1. Ca2PbSnO6 (P4/mmm): DFT-PBE density of electronic states g(E) within roughly 0.2 eV on either side of the Fermi level 0.016 states/eV per atom
2. W3Mo5 (Cmm2), +3.6% uniaxial strain along [100], other dimensions held: DFT-PBEsol density of electronic states g(E) within roughly 0.2 eV on either side of the Fermi level 0.622 states/eV per atom, strain energy per atom 28.70 meV/atom, longitudinal stress in uniaxial tension (+) or compression (−) 16.19 GPa
3. Zr2InS3 (No. 164), using the Zr2InSe3 cell parameters: TPSS density of electronic states g(E) within roughly 0.2 eV on either side of the Fermi level 0.547 states/eV per atom
4. WNI, sheet: DFT (LDA) density of electronic states g(E) within roughly 0.2 eV on either side of the Fermi level 0.574 states/eV per atom
5. TaV2W3 (No. 65): DFT-PBE (remark: doubtful: the k-mesh, or the interpolation on it, may be too coarse) density of electronic states g(E) within roughly 0.2 eV on either side of the Fermi level 0.788 states/eV per atom
6. RhCuAl3 (No. 164): DFT-PBE density of electronic states g(E) within roughly 0.2 eV on either side of the Fermi level 0.268 states/eV per atom
7. NiAg2Al3 (No. 123), biaxially strained by -0.75% in the (001) plane: DFT-PBE density of electronic states g(E) within roughly 0.2 eV on either side of the Fermi level 0.309 states/eV per atom, strain energy per atom 0.265 meV/atom, average in-plane normal stress (+ tensile, − compressive) -0.262 GPa
8. Ag2Pb3 (No. 164), using the Ag2Sn3 cell parameters: DFT (r2SCAN) density of electronic states g(E) within roughly 0.2 eV on either side of the Fermi level 0.383 states/eV per atom